CdTe (P3m1, No. 156), neutral cadmium vacancy, 36-atom cell; PBEsol (remark: doubtful); total spin moment m_s of the cell 0.454 μB; maximum site-projected spin moment 0.037 μB
Al2SbAs (P-4m2, No. 115), mercury incorporated on the aluminum sublattice, 5% Hg; PBEsol (remark: doubtful); total spin moment m_s of the cell 0.492 μB; maximum site-projected spin moment 0.051 μB
MnS (R-3m, No. 166), phosphorus incorporated on the sulfur sublattice, 1 in 14; PBEsol (remark: doubtful); total spin moment m_s of the cell 0.005 μB; maximum site-projected spin moment 3.991 μB
K4HgP2 (R-3m, No. 166), barium incorporated on the potassium sublattice (9-fold site), under +0.8% of biaxial strain in the (0001) plane, 25% Ba; LDA (remark: doubtful); total spin moment m_s of the cell 0.000 μB; maximum site-projected spin moment 0.000 μB
Tl2SiF6 (Fm-3m, No. 225), neutral thallium vacancy, 36-atom cell; PBEsol; total spin moment m_s of the cell 1 μB; maximum site-projected spin moment 0.343 μB
GaAlN2 (Cm, No. 8), neutral aluminum vacancy (site 1 of 3), 36-atom cell; PBE+D3(BJ); total spin moment m_s of the cell 3 μB; maximum site-projected spin moment 0.571 μB
full-Heusler NbFe2Al, neutral niobium-on-aluminum antisite defect, 32-atom cell; optB86b-vdW (remark: doubtful); total spin moment m_s of the cell 0.089 μB
Ga2AlAs2Sb (Imm2, No. 44), neutral gallium vacancy (next to 4 As), 30-atom cell; LDA (remark: doubtful); total spin moment m_s of the cell 0.000 μB; maximum site-projected spin moment 0.000 μB
CdCr2S4 (I41/amd), Ga substituting for Cd, 1 in 4; r2SCAN (remark: doubtful: the moment doesn't fit the electron count, so bands are partly filled on this k-mesh); total spin moment m_s of the cell 24.89 μB; maximum site-projected spin moment 3.162 μB
pyrite-type MgTe2, iodine incorporated on the tellurium sublattice, 1 in 16; PBEsol; total spin moment m_s of the cell 1 μB; maximum site-projected spin moment 0.273 μB
InAlPSb (R3m), neutral P vacancy, 28-atom cell; r2SCAN (remark: doubtful); total spin moment m_s of the cell 0.256 μB; maximum site-projected spin moment 0.023 μB
GeSi6 (Cm, No. 8), neutral silicon vacancy (site 1 of 12), 42-atom cell; LDA (remark: doubtful); total spin moment m_s of the cell 0.007 μB
Sb4S3Te3, chlorine incorporated on the sulfur sublattice (5-fold site) in a sheet, 1 in 6; PBE (remark: doubtful); total spin moment m_s of the cell 0.313 μB; maximum site-projected spin moment 0.019 μB
ZrTiS4 (P-3m1, No. 164), vanadium incorporated on the titanium sublattice, 1 in 4; r2SCAN+D3(BJ)-ATM; total spin moment m_s of the cell 1.007 μB; maximum site-projected spin moment 1.129 μB
W3MoS8 (Imm2, No. 44), antimony incorporated on the molybdenum sublattice, 1 in 4; HSEsol (remark: doubtful); total spin moment m_s of the cell 0.000 μB; maximum site-projected spin moment 0.000 μB
BaS (I4/mmm, No. 139), antimony incorporated on the sulfur sublattice, under +1% of biaxial strain in the (001) plane, 6.25% Sb; PBEsol; total spin moment m_s of the cell 1 μB; maximum site-projected spin moment 0.247 μB